DFT results

Within HSE06, PtPd<sub>2</sub>V (P4/mmm, No. 123) ((100)-plane biaxial strain: -2.4%, cell clamped out of plane) is found to have a lowest zone-center optical phonon frequency (negative if imaginary) of 132.4 cm-1.
Within r²SCAN, Pb<sub>3</sub>Sn<sub>3</sub>Si<sub>2</sub> (P3m1, No. 156) (under biaxial strain of -0.5% in the (0001) plane) is found to have a lattice parameter along the a axis of 4.499 Å, a c lattice constant of 15.09 Å, a D<sub>calc</sub> of 6.490 g/cm^3, an average nearest-neighbor distance ⟨d<sub>NN</sub>⟩ of 2.700 Å, a minimum first-shell coordination distance d<sub>min</sub> of Si of 2.383 Å and a maximum first-shell bond length around silicon of 2.383 Å.